{"compound": "Al2AsSe", "space_group": "P4/mmm", "method": "DFT (r2SCAN)", "ΔEf [eV atom⁻¹]": -0.43}
{"compound": "TbRhSn(11-21) surface", "space_group": "P-62m, No. 189", "method": "DFT (r2SCAN)", "E_surf [J/m²]": 1.19}